First-principles data

amorphous Al$_{2}$O$_{3}$ surface bearing 7.2 OH groups per nm², inhibitor layer of 1-octanethiol (bound by OctSH + OH* → C8H17S* + H2O), cell footprint 1.11 nm² / HSE06-D3(BJ)//r2SCAN+rVV10 (remark: r2SCAN+rVV10 missed its lab check on layers' densities and losses; one patch of a glass that a learned potential made; the slab has a lower form) / reaction energy per added molecule (from 0 to 0.9 per nm²): -0.57 eV / reaction energy per added molecule (from 0.9 to 1.8 per nm²): -0.35 eV / reaction energy per added molecule (from 1.8 to 2.7 per nm²): -0.37 eV / reaction energy per added molecule (from 2.7 to 3.6 per nm²): -0.15 eV
bare GaN(10-10), surface N atom (bonded to 3 Ga, and to C of the adsorbate; level with the adsorbate-free surface's top heavy atom) beside intact adsorbed acetic acid, coverage 1.01 per nm² / PBEsol ΔSCF on r2SCAN+rVV10 geometries (remark: its lab check passed, but had no case like this; at best metastable, as a reacted form is lower) / core-level N 1s binding energy (from the vacuum level of the adsorbate-free surface, calibrated to one measured line): 402.22 eV / core-level N 1s binding-energy shift (relative to the substrate's own line): 0.14 eV
free pair of neutral yttrium and lutetium atoms, zero of energy at infinitely separated atoms, lowest electronic state obtained / scalar-relativistic MP2 (remark: not checked against measurements) / interaction energy (1 Å apart): 214.3 eV / interaction energy (1.1 Å apart): 135.2 eV / interaction energy (1.2 Å apart): 87.30 eV / interaction energy (1.3 Å apart): 56.68 eV / interaction energy (1.4 Å apart): 36.95 eV / interaction energy (1.5 Å apart): 24.17 eV
p(2×2) asymmetric-dimer phase of bare Si(100), band of the antisymmetric deformation of CH3 bonded to C (mixed with the antisymmetric deformation of CH3 bonded to N; scissor of CH2 bonded to C and N; 8 modes per cell) at the reacting site after the step Hf(NEtMe)4 → Hf(NEtMe)3* + NEtMe*, cell covering 1.2 square nanometres / r2SCAN+rVV10 (remark: the product may have lower forms) / harmonic wavenumber of the band's lowest mode: 1446 cm-1 / harmonic wavenumber of the band's highest mode: 1494 cm-1
5-layer stack of WS2 in AbA BcB CbC BcB CaC stacking, stacking sequence read from the bottom up, capital letters denote anions / DFT (LDA) (remark: not checked against measurements) / lattice constant (fixed at the lone layer's): 3.131 Å / electrostatic potential step (vacuum above minus below): -158.1 mV / out-of-plane 2D polarization (positive upward): -1.400 pC/m
F-43m InP host with tin incorporated at 3.12% of the indium lattice positions (6.1×10²⁰ cm⁻³), periodic doping, neutral charge state, lattice vectors held at pristine r2SCAN+rVV10 values, SOC off / DFT-r2SCAN (remark: the same calculation in HSE06 missed its lab check; the sampled k-points may miss some valleys) / optical effective mass of the electrons: 0.283 m_e / unscreened plasma energy: 1.73 eV
amorphous In-Ga-Zn-O (In:Ga:Zn = 5:1:3), O atom (bonded to 3 In and 1 Zn; 3.52 Å from the defect) at interstitial H (charge +1; as a hydroxyl; nearest metals In at 2.5 Å, In at 2.5 Å, In at 3.0 Å, In at 3.0 Å and In at 3.0 Å) / HSE06 on r2SCAN geometries (remark: such values missed their lab check; a learned potential made the glass) / quadrupole coupling C_Q of ¹⁷O: 2.23 MHz
monoclinic HfO$_{2}$, $\mathrm{S_{O}}$, charge state 0, at the O site coordinated by 3 Hf at 2.04–2.14 Å / DFT-r2SCAN / Bader charge of Hf (one atom 3.4 Å from the defect's centre): 2.65 e / Bader charge of O (one atom 3.9 Å from the defect's centre): -1.34 e / Bader charge of O (one atom 4.0 Å from the defect's centre): -1.35 e / Bader charge of O (mean over 2 atoms 4.3 Å from the defect's centre): -1.34 e